Calculated properties

## InGaZnO₄ in a low-density amorphous state at 5.24 g/cm³, Ga atom (neighbours O at 1.85, 1.88, 1.95, 1.98 and 2.15 Å; nearest metal Zn at 3.03 Å), quenched sample no. 2, free of defects
HSE06 ΔSCF on r²SCAN geometries results
remark: not checked against measurements; a learned potential made the glass
Ga 2p chemical shift in binding energy, referenced to the average of all Ga sites in the defect-free film: -0.16 eV

## amorphous Ga2O3, Ga atom (neighbours O at 1.89, 1.92, 2.01 and 2.07 Å; H at 1.57 Å; nearest metal Ga at 2.92 Å; 1.57 Å from the defect) at an O vacancy holding one H (charge -1; as H on metal; the missing O was bonded to 3 Ga; nearest metals Ga at 1.7 Å, Ga at 1.9 Å, Ga at 2.2 Å, Ga at 2.7 Å and Ga at 3.2 Å)
LAK ΔSCF on r²SCAN geometries results
remark: not checked against measurements; a learned potential made the glass; metals trap two of the electrons, and in HSE06 such forms are almost never as stable as charge +1; without the cell's charged background, about 0.2 eV higher per unit of positive charge
Ga 2p chemical shift in binding energy, referenced to the average of all Ga sites in the defect-free film: -0.03 eV

## In-Ga-Zn oxide (amorphous, 1:3:2 metal atomic ratio), Ga atom (neighbours O at 1.82, 1.83, 1.84 and 1.93 Å; nearest metal Ga at 3.09 Å), quenched sample no. 5, free of defects
LAK ΔSCF on r²SCAN geometries results
remark: not checked against measurements; a learned potential made the glass
Ga 2p chemical shift in binding energy, referenced to the average of all Ga sites in the defect-free film: -0.11 eV